First-principles data

HSE06 predicts that C$_{5}$H$_{4}$CdN$_{2}$O$_{5}$ (space group No. 14) has a theoretical 1L band gap of 4.64 eV.

r2SCAN gives a neutral vacant Si site in y-Y$_{2}$Si$_{2}$O$_{7}$ (site 2e at 0.71 0.25 0.13, Si-rich) an E$_{f}$ of 12.41 eV.

r²SCAN with HSE06 band edges predicts that an interstitial H atom in Be$_{4}$Te$_{3}$Se (space group No. 115) has a (−1/+1) level relative to the valence band maximum of 0.94 eV and a (−1/+1) level's depth below the conduction band minimum of 1.69 eV.

r²SCAN with HSE06 band edges predicts that a La self-interstitial in La$_{3}$InO$_{6}$ (space group No. 36) (in the growth that favours it most) (remark: further charges may be stable) has an E$_{form}$ (E$_{F}$ at midgap) of 1.72 eV.

r²SCAN+rVV10 gives the (110) surface of MgHg3Te4 (space group Pmn21) (ending in MgTe over HgTe) a mean in-plane tensile surface stress of 0.2 N/m.

r2SCAN gives a statistically disordered mixed crystal of Mg$_{x}$Ca$_{1-x}$S (x = 0.492) (space group No. 225) an avg. NN spacing (Mg–S) of 2.68 Å and an avg. NN spacing (Ca–S) of 2.79 Å.

CCSD(T) embedded in RPA+ gives interstitial Ni ($\mathrm{Ni_{i}}$) diffusion in GaN (charge state 0) (remark: this method missed its lab check) a ΔE$_{m}$ for migration in the (0 0 1) plane of 0.90 eV.

r2SCAN predicts that the (100) surface of V$_{2}$C (space group No. 62) (outermost layer V, subsurface C) has a mean in-plane tensile surface stress of 1.9 N/m.

r2SCAN gives La on Zr's site next to Y on Zr's site in HfZrO4 (space group Pc) (an ordered alloy) a (−2/0) level relative to the valence band maximum of 0.25 eV.

r²SCAN with HSE06 band edges predicts that Zn vacancy in Zn2SnO4 (space group P4122) (site 4a at 0 0.22 0, in the growth that favours it most) has a defect formation energy at the valence band maximum (q = +2) of 2.79 eV, a defect formation energy at the valence band maximum (q = +1) of 3.47 eV, a defect formation energy at the valence band maximum (q = -1) of 5.14 eV and a defect formation energy at the valence band maximum (q = -2) of 6.63 eV.

r2SCAN predicts that the (11$\bar{2}$1) surface of WNiP (space group No. 189) (outermost layer NiP, subsurface W) has an electron work function of 4.73 eV.

r²SCAN+rVV10 with HSE06 band edges predicts that Se on Cl's site in LiNb6Cl19 (space group Pmma) (site 4j at 0.15 0.5 0.93, in the growth that favours it most) has an E$_{form}$ (E$_{F}$ at midgap) of 0.40 eV.